Calculated properties

Q: What does PBEsol give for ordered Si2.5Ge0.5C2 (space group P3m1, trigonal) (at 16 gigapascals) (remark: doubtful: the cell's symmetry or starting geometry may have kept it from a lower structure)?
A: The volume change is -11.85 %.

In experiments on unstrained CoCl2 (rhombohedral, R-3m), the ordered moment is 3.1 μB (for Co, neutron diffraction).
Q: What does vdW-DF-C09 give for CdCl2-type CoCl2 (space group R-3m) (+1.6% uniaxial strain along [11-20])?
A: The largest on-site spin moment is 2.464 μ_B, the elastic strain energy is -0.099 meV/atom and the uniaxial stress (+ tensile, − compressive) is 0.074 GPa.

Task: estimate the LDA result for AlB3P4 (space group C2/m).
Answer: electronic density of states near the Fermi level (within about 0.4 eV) 0.092 states/eV per atom

Task: estimate the mBJ result for Y2InGaO6 (space group P-3m1).
Answer: electron band mass 0.40 m₀